Within RPBE ΔSCF on r2SCAN+rVV10 geometries, a surface Ru atom (bonded to 9 Ru, and to P of the adsorbate; 0.1 Å above the adsorbate-free surface's top heavy atom) beside intact adsorbed PCl3 on clean (0001) surface of ruthenium (adsorbed at an areal density of 0.99/nm²) (remark: its lab check passed, but had no case like this; at best metastable, as a reacted form is lower) is found to have a core-level Ru 3d5/2 binding energy (from the Fermi level, calibrated to one measured line) of 279.81 eV and a core-level Ru 3d5/2 binding-energy shift (relative to the substrate's own line) of -0.19 eV.